First-principles data

Formula & Space group & Case & Method & Remark & Result \\
\hline
Hf3B2 & P4/mbm & - & r²SCAN & - & D$_{calc}$ 12.73 g/cm3; average nearest-neighbor distance 2.279 angstrom; a-axis length 6.451 angstrom; c-axis length 3.493 angstrom; average bond length from Hf to its 6 closest atoms 2.648 angstrom \\
Cu2SiSeTe2 & Cmc21 & - & HSE06 & - & calculated band gap 1.15 eV \\
Mg2 Sc1 Sn3 & Cmmm & - & MACE-MPA-0 (machine-learned potential) & - & V/N 23.0 Å³ per atom \\
Zr4FeNi & I422 & Co substituting for Ni, 1 in 4 & HSE06 & - & substitution energy E$_{sub}$ 0.50 eV \\
Au2 Ba1 Mg1 & - & (11-20) slab, about 14 Å thick (on the ordered crystal's own axes) & LDA & - & electronic density of states near the Fermi level (within about 0.2 eV) 0.508 states/eV per atom \\
Ca2 O4 Sn1 & Pbam & As substitutional on O (AsO) (4-fold site), 1 in 16 & r2SCAN+rVV10 & - & substitution energy E$_{sub}$ 6.69 eV \\
Al2 As2 Ga5 N5 & Cm & - & r²SCAN & - & V/N 13.8 Å³ per atom \\
perovskite YRuO$_3$ & - & (0 0 1) face, 10.2 Å film & r²SCAN & - & average nearest-neighbor distance 2.059 angstrom; geometric slab thickness excluding atomic radii 9.253 angstrom; smallest interatomic separation 1.938 angstrom \\
ZrIn3 & I4/mmm & (100) surface, 10.6 Å film & HSE06 & - & E$_{vac}$ − E$_F$ 4.20 eV \\
Mg4 O3 Se1 & Pm-3m & - & HSE06+BSE & - & median of the optical transition energies 7.607 eV \\
Co1 Ge1 Mn1 & P31m & neutral Ge vacancy defect (VGe) (next to 6 Co and 3 Mn), 27-atom cell & GGA-PBEsol & - & electronic density of states near the Fermi level (within about 0.4 eV) 0.801 states/eV per atom; spin polarisation of the electronic states near the Fermi level -15.45 %; net μ$_{spin}$ per cell 35 μB; maximum local spin moment 3.084 μB \\
Bi1 La2 O2 & I4/mmm & Cd substitutional on Bi (CdBi), 1 in 5 & BEEF-vdW & doubtful: it includes the strain energy of another functional's geometry & substitution energy E$_{sub}$ 0.91 eV \\
Nb1 W3 & P4$_2$/mmc & neutral W on the Nb site (WNb), 32-atom cell & r²SCAN & - & mean outward displacement of first-shell atoms from the defect site -0.011 angstrom; maximum host-atom displacement 0.023 angstrom \\
In2 O6 Sn1 Zn1 & R3 & neutral In self-interstitial ($\mathrm{In_{i}}$), 40-atom cell & GGA-PBEsol & doubtful & calculated largest E$_g$ near the Fermi energy 0.525 eV \\
Br5 K2 Ni1 & I4mm & neutral K self-interstitial ($\mathrm{K_{i}}$), 32-atom cell, from the pure elements & GGA-PBEsol & doubtful: a reported test of magnetic order or of stability may not show what is said of it & formation enthalpy -2.46 eV \\
wurtzite InBi & - & (11-20) face, 9.5 Å film & r²SCAN & - & specific surface energy 0.27 J/m2 \\
Ag1 O2 Rb1 & C2/c & P substitutional on O (PO), 1 in 16 & HSE06 & - & a-axis length 6.996 angstrom; unit-cell parameter b 9.443 angstrom; c-axis length 5.867 angstrom; mean dopant–neighbour distance over the 2 closest atoms 2.281 angstrom; relative change in mean atomic volume 3.256 % \\
Al2 B1 Ir6 & Fm-3m & (1 1 1) face, 13.6 Å film & r²SCAN & - & electronic density of states near the Fermi level (within about 0.2 eV) 0.598 states/eV per atom \\
Au3 Bi1 In2 & Cmcm & - & HSE06 & - & electronic density of states near the Fermi level (within about 0.4 eV) 0.330 states/eV per atom \\
ordered Sc$_{0.5}$In$_{0.5}$N & Pmc2$_1$ & (0 1 0) face, 18.3 Å film & HSE06 & - & average nearest-neighbor distance 2.087 angstrom; geometric slab thickness excluding atomic radii 16.08 angstrom; smallest interatomic separation 2.023 angstrom \\
N1 O1 Sc2 & C2/c & (1 1 0) face, 9.5 Å film & GGA-PBEsol & - & specific surface energy 1.99 J/m2 \\
Br6 K3 La1 & R-3 & Na substitutional on K (NaK) (site 1 of 2), 1 in 12 & r2SCAN+rVV10 & - & substitution energy E$_{sub}$ 0.46 eV \\
ordered Ge$_{0.5}$Si$_{0.5}$O$_2$ & Pc & - & GGA-PBEsol & - & electron band mass 0.60 m₀ \\
Nb3AsP2 & Fdd2 & (100) surface, 7.1 Å film & HSE06 & doubtful & calculated band gap 0.41 eV \\